4H-silicon carbide, Fe in an interstitial position, 4H polytype, charge -2, atom: Si with 4 C at 1.88 to 1.95 Å and 1 Fe at 2.21 Å, 2.2 Å from the defect by DFT-r2SCAN -> Si Bader charge q (ground state) 2.63 e, Δq_Bader(Si) relative to the pristine bulk -0.10 e
adsorbate-free Mo(110), Si atom (in C4H11NSi; bonded to 2 H and N, and to 3 Mo of the surface) of reacted SiH3(NEt2) (split into C4H11NSi (on Mo) and 2 × H (on Mo)), coverage 0.89 per nm² by r2SCAN on r2SCAN+rVV10 geometries (remark: other products may be lower) -> ground-state q_Bader(Si) 1.54 e, Q_Bader of Si (final state, incl. core-hole charge) 0.75 e, number of electrons gained by the adsorbate on core-hole formation from Bader analysis, which overestimates the charge transfer 1.02
hydroxylated wurtzite ZnO(0001), with 5.6 bridging OH per nm², Si atom (in ClH2Si; bonded to 2 H and Cl, and to O of the surface) of reacted SiH2Cl2 (split into ClH2Si (on O) and Cl (on Zn)), coverage 0.92 per nm² by r2SCAN on r2SCAN+rVV10 geometries (remark: the slab has an unscreened polarization field; other products may be lower) -> ground-state q_Bader(Si) 2.85 e, Q_Bader of Si (final state, incl. core-hole charge) 2.31 e, number of electrons gained by the adsorbate on core-hole formation from Bader analysis, which overestimates the charge transfer 0.34
bare (100)-oriented silicon surface with asymmetric dimers in a primitive (2×2) pattern, surface Si atom (bonded to 3 Si, and to Zr of the adsorbate; 0.1 Å below the adsorbate-free surface's top heavy atom; one of 2 alike) beside intact adsorbed Zr(NEtMe)4, coverage 0.42 per nm² by r2SCAN on r2SCAN+rVV10 geometries (remark: partly dissociated, with a bond stretched by over 18%) -> ground-state q_Bader(Si) -0.04 e, Q_Bader of Si (final state, incl. core-hole charge) -1.27 e